Simulation summary

With ωB97X-D3(BJ), we obtain for gaseous FeH (name: iron monohydride) a Hirshfeld charge on the Fe atom of 0.13 e, a Hirshfeld charge on the H atom of -0.13 e, a Hirshfeld spin population on the Fe atom of 2.99 and a Hirshfeld spin population on the H atom of 0.01.
Calculations on gaseous Fe(O2CH)2 (name: bis(formato)iron) with ωB97X-D3(BJ) yield a Hirshfeld charge on the Fe atom of 0.59 e, a Hirshfeld charge on each formato ligand of -0.29 e, a Hirshfeld spin population on the Fe atom of 3.71 and a Hirshfeld spin population on each formato ligand of 0.14.
Calculations on gaseous FeS⁻ (sextet, anion of: iron monosulfide) with ωB97X-D3(BJ) (remark: a ground state's spin is unsure) yield a Hirshfeld charge on the Fe atom of -0.24 e, a Hirshfeld charge on the S atom of -0.76 e, a Hirshfeld spin population on the Fe atom of 4.63 and a Hirshfeld spin population on the S atom of 0.36.
Calculations on gaseous FeF(CO)3⁺ (quintet, cation of: tricarbonylfluoroiron) with ωB97X-D3(BJ) yield a Hirshfeld charge on the Fe atom of 0.48 e, a Hirshfeld charge on the F atom of -0.25 e, a least positive Hirshfeld charge on one carbonyl ligand of 0.24 e, a most positive Hirshfeld charge on one carbonyl ligand of 0.27 e, a Hirshfeld spin population on the Fe atom of 3.57 and a Hirshfeld spin population on the F atom of 0.26.
Calculations on gaseous Fe(CO)2(NO)2⁻ (doublet, anion of: dicarbonyldinitrosyliron) with ωB97X-D3(BJ) yield a Hirshfeld charge on the Fe atom of -0.02 e, a Hirshfeld charge on each carbonyl ligand of -0.15 e, a Hirshfeld charge on each nitrosyl ligand of -0.34 e, a Hirshfeld spin population on the Fe atom of -1.69, a Hirshfeld spin population on each carbonyl ligand of 0.06 and a Hirshfeld spin population on each nitrosyl ligand of 1.28.
Calculations on gaseous Fe(CO)4(CNMe)⁺ (doublet, cation of: tetracarbonyl(methyl isocyanide)iron) with ωB97X-D3(BJ) yield a Hirshfeld charge on the Fe atom of 0.06 e, a least positive Hirshfeld charge on one carbonyl ligand of 0.13 e, a most positive Hirshfeld charge on one carbonyl ligand of 0.16 e, a Hirshfeld charge on the methyl isocyanide ligand of 0.34 e, a Hirshfeld spin population on the Fe atom of 0.88 and a lowest Hirshfeld spin population on one carbonyl ligand of 0.01.
Calculations on gaseous Fe(dmbd) (name: (2,3-dimethylbutadiene)iron) with ωB97X-D3(BJ) yield a Hirshfeld charge on the Fe atom of 0.24 e, a Hirshfeld charge on the 2,3-dimethylbutadiene ligand of -0.24 e, a Hirshfeld spin population on the Fe atom of 3.75 and a Hirshfeld spin population on the 2,3-dimethylbutadiene ligand of 0.25.
With ωB97X-D3(BJ), we obtain for gaseous FeCp⁺ (quintet, cation of: (cyclopentadienyl)iron) a Hirshfeld charge on the Fe atom of 0.76 e, a Hirshfeld charge on the cyclopentadienyl ligand of 0.24 e, a Hirshfeld spin population on the Fe atom of 3.55 and a Hirshfeld spin population on the cyclopentadienyl ligand of 0.45.
Calculations on gaseous FeCp(CO)2⁺ (triplet, cation of: dicarbonyl(cyclopentadienyl)iron) with ωB97X-D3(BJ) yield a Hirshfeld charge on the Fe atom of 0.23 e, a Hirshfeld charge on the cyclopentadienyl ligand of 0.37 e, a Hirshfeld charge on each carbonyl ligand of 0.20 e, a Hirshfeld spin population on the Fe atom of 1.91, a Hirshfeld spin population on the cyclopentadienyl ligand of 0.02 and a Hirshfeld spin population on each carbonyl ligand of 0.03.
Calculations on gaseous FeOBr (name: bromooxoiron) with ωB97X-D3(BJ) yield a Hirshfeld charge on the Fe atom of 0.62 e, a Hirshfeld charge on the O atom of -0.36 e, a Hirshfeld charge on the Br atom of -0.26 e, a Hirshfeld spin population on the Fe atom of 4.03, a Hirshfeld spin population on the O atom of 0.87 and a Hirshfeld spin population on the Br atom of 0.10.
With ωB97X-D3(BJ), we obtain for gaseous FeBr(CO)3 (name: bromotricarbonyliron) (remark: a ground state's spin is unsure) a Hirshfeld charge on the Fe atom of 0.09 e, a Hirshfeld charge on the Br atom of -0.25 e, a least positive Hirshfeld charge on one carbonyl ligand of 0.00 e, a most positive Hirshfeld charge on one carbonyl ligand of 0.08 e, a Hirshfeld spin population on the Fe atom of 1.11 and a Hirshfeld spin population on the Br atom of -0.01.
With ωB97X-D3(BJ), we obtain for gaseous Fe(O2CH)⁻ (quintet, anion of: (formato)iron) a Hirshfeld charge on the Fe atom of -0.40 e, a Hirshfeld charge on the formato ligand of -0.60 e, a Hirshfeld spin population on the Fe atom of 3.93 and a Hirshfeld spin population on the formato ligand of 0.07.
Calculations on gaseous FeBr(CO)2 (name: bromodicarbonyliron) with ωB97X-D3(BJ) (remark: a ground state's spin is unsure) yield a Hirshfeld charge on the Fe atom of 0.18 e, a Hirshfeld charge on the Br atom of -0.31 e, a Hirshfeld charge on each carbonyl ligand of 0.06 e, a Hirshfeld spin population on the Fe atom of 2.91, a Hirshfeld spin population on the Br atom of 0.12 and a Hirshfeld spin population on each carbonyl ligand of -0.01.
Calculations on gaseous Fe(NO)⁻ (triplet, anion of: nitrosyliron) with ωB97X-D3(BJ) yield a Hirshfeld charge on the Fe atom of -0.56 e, a Hirshfeld charge on the nitrosyl ligand of -0.44 e, a Hirshfeld spin population on the Fe atom of 3.54 and a Hirshfeld spin population on the nitrosyl ligand of -1.54.
Calculations on gaseous FeI2(CO)2 (name: dicarbonyldiiodoiron) with ωB97X-D3(BJ) (remark: a ground state's spin is unsure) yield a Hirshfeld charge on the Fe atom of 0.17 e, a Hirshfeld charge on each I atom of -0.23 e, a Hirshfeld charge on each carbonyl ligand of 0.14 e, a Hirshfeld spin population on the Fe atom of 3.49, a Hirshfeld spin population on each I atom of 0.22 and a Hirshfeld spin population on each carbonyl ligand of 0.04.
With ωB97X-D3(BJ), we obtain for gaseous FeMe⁺ (quintet, cation of: methyliron) a Hirshfeld charge on the Fe atom of 0.93 e, a Hirshfeld charge on the methyl ligand of 0.07 e, a Hirshfeld spin population on the Fe atom of 3.83 and a Hirshfeld spin population on the methyl ligand of 0.17.